According to HSE06 ΔSCF on r2SCAN+rVV10 geometries, a C atom (in C12H29N3Ta; bonded to N and 3 C) of reacted Ta(NtBu)(NEt2)3 (split into C12H29N3Ta (on O and Zr) and C4H10N (on Zr)) on bare monoclinic ZrO2(-111) (coverage 0.56 per nm²) (remark: not checked against measurements; other products may be lower) has a core-level C 1s binding-energy shift (relative to C bonded to N and 3 C in gaseous Ta(NtBu)(NEt2)3) of 0.36 eV.

At the PBEsol ΔSCF on r2SCAN+rVV10 geometries level, a C atom (in CH3Ga; bonded to 3 H and Ga) of reacted GaMe3 (split into CH3Ga (on Pt) and 2 × CH3 (on Pt)) on adsorbate-free Pt (111) facet (at a coverage of 0.94/nm²) (remark: not checked against measurements; other products may be lower) shows a core-level C 1s binding-energy shift (relative to C bonded to 3 H and Ga in gaseous GaMe3, after adding the adsorbate-free surface's work function) of -0.19 eV.

According to PBEsol ΔSCF on r2SCAN+rVV10 geometries, a C atom (in C7H17HfN2O2; bonded to 3 H and N; one of 2 alike) of the adsorbed product of the step O-Hf(NEtMe)3* + HCOOH → O-Hf(NEtMe)2(O2CH)* + HNEtMe (earlier: Hf(NEtMe)4 binds at O-H and loses NEtMe as HNEtMe) on SiO2(101) (α-cristobalite, single SiOH: 4.9 nm⁻²) (at a coverage of 0.61/nm²) (remark: not checked against measurements; the product may have lower forms) has a core-level C 1s binding-energy shift (relative to C bonded to 3 H and N in gaseous Hf(NEtMe)4, a mean over 4 such atoms) of -0.02 eV.

At the RPBE ΔSCF on r2SCAN+rVV10 geometries level, a C atom (in C6H5CoO; bonded to O and Co, and to Pd of the surface) of the adsorbed product of the step CoCp(CO)2 → Co(C5H5)(CO)* + CO* on adsorbate-free Pd (111) facet (at a coverage of 0.95/nm²) (remark: not checked against measurements; may be in another magnetic state; the product may have lower forms) shows a core-level C 1s binding-energy shift (relative to C bonded to O and Co in gaseous CoCp(CO)2, after adding the adsorbate-free surface's work function) of -1.93 eV.

According to PBEsol ΔSCF on r2SCAN+rVV10 geometries, a C atom (bonded to H, N and C; one of 2 alike) of intact adsorbed pyridine on hydroxylated anatase TiO2(001), with 4.7 terminal OH per nm² (coverage 0.78 per nm²) (remark: not checked against measurements; the real surface's full reconstruction is left out) has a core-level C 1s binding-energy shift (relative to C bonded to H, N and C in gaseous pyridine) of -0.19 eV.

According to HSE06 ΔSCF on r2SCAN+rVV10 geometries, a C atom (bonded to 3 H and C) of intact adsorbed EtOH on fluorinated ZnO(10-10) surface of wurtzite, 11.9 F per nm² (at a coverage of 0.75/nm²) (remark: not checked against measurements; the surface is metastable, as it has a lower form) has a core-level C 1s binding-energy shift (relative to C bonded to 3 H and C in gaseous EtOH) of 0.17 eV.

According to HSE06 ΔSCF on r2SCAN+rVV10 geometries, a C atom (bonded to H, 2 C and Hf; one of 5 alike) of intact adsorbed HfCp(NMe2)3 on amorphous HfO2 surface at a coverage of 6.7 F atoms per nm² (at a coverage of 0.84/nm²) (remark: not checked against measurements; one small patch, and a learned potential made the glass; the surface is metastable, as it has a lower form) has a core-level C 1s binding-energy shift (relative to C bonded to H, 2 C and Hf in gaseous HfCp(NMe2)3) of 0.83 eV.

According to r2SCAN ΔSCF on r2SCAN+rVV10 geometries, a C atom (bonded to H, 2 C and Hf, and to Ti of the surface) of intact adsorbed HfCp(NMe2)3 on bare, unpassivated (001) surface of the C54 polymorph of TiSi2 (at a coverage of 0.64/nm²) (remark: not checked against measurements; the thin slab distorts; the surface is metastable, as it has a lower form; partly dissociated, with a bond stretched by over 18%; at best metastable, as a reacted form is lower) has a core-level C 1s binding-energy shift (relative to C bonded to H, 2 C and Hf in gaseous HfCp(NMe2)3, after adding the adsorbate-free surface's work function) of -1.81 eV, an initial-state part of the C 1s shift (relative to C bonded to H, 2 C and Hf in gaseous HfCp(NMe2)3, after adding the adsorbate-free surface's work function) of 0.85 eV and a final-state (screening) part of the C 1s shift (relative to C bonded to H, 2 C and Hf in gaseous HfCp(NMe2)3, after adding the adsorbate-free surface's work function) of -2.66 eV.

At the HSE06 ΔSCF on r2SCAN+rVV10 geometries level, a C atom (in C5HF6O2; bonded to O and 2 C) of reacted hexafluoroacetylacetone (enol) (split into C5HF6O2 (on Ga and N) and H (on N)) on clean GaN(10-10) surface (at a coverage of 1.01/nm²) (remark: not checked against measurements; other products may be lower) shows a core-level C 1s binding-energy shift (relative to C bonded to O and 2 C in gaseous Hhfac, 1.31, 1.36 and 1.52 Å from its heavy neighbours) of -2.63 eV.

According to RPBE ΔSCF on r2SCAN+rVV10 geometries, a C atom (in CO; bonded to O, and to O of the surface) of reacted Cr(CO)6 (split into C4CrO4 (on Ir), CO2 (with O from the slab, with no bond to the surface) and CO (on Ir)) on Ir(111)-(2×2) with 0.25 ML of O in fcc sites (at a coverage of 0.98/nm²) (remark: not checked against measurements; other products may be lower) has a core-level C 1s binding-energy shift (relative to C bonded to O and Cr in gaseous Cr(CO)6, after adding the adsorbate-free surface's work function) of 0.96 eV.

According to PBEsol ΔSCF on r2SCAN geometries, C on Si's site next to P on Si's site in 4H-SiC (P63mc) (4H polytype, charge -1, on the Si site with 4 C at 1.88 to 1.89 Å, atom: C with 3 C at 1.60 to 1.61 Å, part of the defect) (remark: such values missed their lab check) has a core-level C 1s binding-energy shift (relative to the mean over C's sites in the perfect crystal) of 0.78 eV.

At the PBEsol ΔSCF on r2SCAN+rVV10 geometries level, a C atom (bonded to 2 H and 2 C; one of 2 alike) of intact adsorbed BuOH on adsorbate-free Mo (110) facet (at a coverage of 0.89/nm²) (remark: not checked against measurements) shows a core-level C 1s binding-energy shift (relative to C bonded to 2 H and 2 C in gaseous BuOH, a mean over 2 such atoms, after adding the adsorbate-free surface's work function) of -0.67 eV.

According to r2SCAN ΔSCF on r2SCAN+rVV10 geometries, a C atom (in C3H9Si; bonded to 3 H and Si, and to Re of the surface) of the adsorbed product of the step SiMe3(NMe2) → SiMe3* + NMe2* on adsorbate-free Re (0001) facet (at a coverage of 0.95/nm²) (remark: not checked against measurements; the product may have lower forms) has a core-level C 1s binding-energy shift (relative to C bonded to 3 H and Si in gaseous SiMe3(NMe2), after adding the adsorbate-free surface's work function) of -0.96 eV, an initial-state part of the C 1s shift (relative to C bonded to 3 H and Si in gaseous SiMe3(NMe2), after adding the adsorbate-free surface's work function) of 1.84 eV and a final-state (screening) part of the C 1s shift (relative to C bonded to 3 H and Si in gaseous SiMe3(NMe2), after adding the adsorbate-free surface's work function) of -2.80 eV.

At the HSE06 ΔSCF on r2SCAN+rVV10 geometries level, a C atom (bonded to 3 H and N; one of 8 alike) of intact adsorbed Ti(NMe2)4 on amorphous Si3N4 with 4.3 NH2 and 4.3 NH per nm² (coverage 0.86 per nm²) (remark: not checked against measurements; one small patch, and a learned potential made the glass; the surface is metastable, as it has a lower form; partly dissociated, with a bond stretched by over 18%; a bond of the surface opens) shows a core-level C 1s binding-energy shift (relative to C bonded to 3 H and N in gaseous Ti(NMe2)4, a mean over 8 such atoms) of -0.82 eV.

At the HSE06 ΔSCF on r2SCAN+rVV10 geometries level, a C atom (bonded to N and 3 C; one of 2 alike) of intact adsorbed W(NtBu)2(NMe2)2 on amorphous Al2O3 surface with OH at an areal density of 7.2 nm⁻² (at a coverage of 0.45/nm²) (remark: not checked against measurements; one small patch, and a learned potential made the glass; the surface is metastable, as it has a lower form; at best metastable, as a reacted form is lower) shows a core-level C 1s binding-energy shift (relative to C bonded to N and 3 C in gaseous W(NtBu)2(NMe2)2) of 0.10 eV.

At the PBEsol ΔSCF on r2SCAN+rVV10 geometries level, a C atom (in C4H12NSi; bonded to 3 H and C; one of 2 alike) of reacted SiH2(NEt2)2 (split into C4H12NSi (on Si) and C4H10N (on Si)) on bare Si(100) slab with p(2×2) dimer buckling (at a coverage of 0.42/nm²) (remark: not checked against measurements; other products may be lower) shows a core-level C 1s binding-energy shift (relative to C bonded to 3 H and C in gaseous SiH2(NEt2)2) of -0.11 eV.